DFT results

MACE-MPA-0+D3(BJ) (machine-learned potential) predicts that CuC4N2H4Cl2 (C2/m) (6 GPa) (remark: without LO-TO splitting) has a top zone-centre optical mode of 3190 1/cm.

r2SCAN meta-GGA gives Na3Ba2CaP2Bi (Amm2) (remark: without LO-TO splitting) a top zone-centre optical mode of 220 1/cm.

PET-MAD-S 1.6 (machine-learned potential) predicts that GaNaSe2 (I-42d) (remark: without LO-TO splitting) has a top zone-centre optical mode of 251 1/cm.

As measured, GaS (P63/mmc) has a highest zone-centre phonon of 357.6 cm⁻¹ (β, 298 K, A1g mode, Raman). HSE06+D3 gives β-GaS (P63/mmc) (remark: without LO-TO splitting) a top zone-centre optical mode of 370 1/cm.

HSE06 hybrid DFT gives Be2CuAlTe4 (I-42m) (at 1.5 GPa) (remark: without LO-TO splitting) a top zone-centre optical mode of 490 1/cm.

PET-OMat-S (machine-learned potential) predicts that Zn3MnBa4Ge4 (I-42m) (remark: without LO-TO splitting) has a top zone-centre optical mode of 182 1/cm.

DFT (PBEsol) gives IrAgSrGe2 (I-4m2) (remark: without LO-TO splitting) a top zone-centre optical mode of 215 1/cm.

PET-MAD-S 1.6 (machine-learned potential) predicts that tetragonal PtS ((100) biaxial strain, ε = -4.5%) (remark: without LO-TO splitting) has a top zone-centre optical mode of 538 1/cm.